Q: What does TASK give for the (100) surface of Ni3Si (trinickel silicide) [I4/mmm] (d_slab = 7.0 Å)?
A: The DOS within ~0.2 eV of EF is 0.927 states/eV per atom.

Q: What does AM05 give for Sc4Al3N7 [R3m]?
A: The theoretical largest energy gap near the Fermi level is 0.230 eV and the theoretical energy gap between occupied and unoccupied states is 0.230 eV.

Task: estimate the DFT (PBEsol) result for a neutral missing rhodium atom (v_{Rh}) (4-fold site) in Rh5PdSe8 [I-4m2] (28-atom host supercell, chemical potentials taken from the elemental phases).
Answer: E_form 0.6 eV

Q: What does DFT (r2SCAN) give for ordered MgGeP0.5Sb0.5As [C2]?
A: The hole conductivity effective mass (directional harmonic mean) is 0.198 m_0, the polycrystalline shear modulus in the Voigt-Reuss-Hill approximation is 27.95 GPa, the polycrystalline Young's modulus (Hill) is 72.27 GPa, the E_mix (ref. Mg2Ge2PAs3 and Mg2Ge2PSb3, both C2) is 7.587 meV/atom, the ν_VRH is 0.293 and the speed of sound (longitudinal, polycrystalline) is 4.857 km/s.

Task: estimate the DFT (LDA) result for a magnesium-on-indium substitution (Mg_{In}) (site 2 of 3) in ordered In0.375Ga0.25Al0.375As [P222] (sublattice concentration 1/6).
Answer: theoretical largest energy gap near the Fermi level 0.603 eV and theoretical energy gap between occupied and unoccupied states 0.000 eV

Task: estimate the MACE-MPA-0 (machine-learned potential) result for NdIrSi3 [I4mm].
Answer: formation energy from the elements -0.8 eV per atom

Q: What does DFT (r2SCAN) give for ordered Sc0.5In0.25Al0.25N [P4/mmm]?
A: The formation energy from the elements is -1.3 eV per atom.

Task: estimate the HSEsol result for KLi2LuSb2 [P-3m1].
Answer: theoretical band gap Eg 1.1 eV

Q: What does r2SCAN+rVV10 give for an atomically thin sheet of ScGe2Sb3Te8 [Cm] (layer count 1)?
A: The formation energy from the elements is -0.1 eV per atom.

Task: estimate the DFT (PBEsol) result for a germanium-on-aluminum substitution (Ge_{Al}) in SrAl2Te4 [Cccm] (sublattice concentration 1/8).
Answer: energy of substitution 1.4 eV

Q: What does optPBE-vdW give for the (100) surface of CaMnF6 [C2/m] (d_slab = 3.9 Å) (remark: doubtful: it includes the strain energy of another functional's geometry)?
A: The E_surf is 0.4 J/m².

Task: estimate the MS0 result for a neutral missing nitrogen atom (v_{N}) in ordered Sc1.5Al1.5NO3 [C2/m] (28-atom host supercell, chemical potentials taken from the elemental phases) (remark: doubtful: it includes the strain energy of another functional's geometry).
Answer: E_form 4.3 eV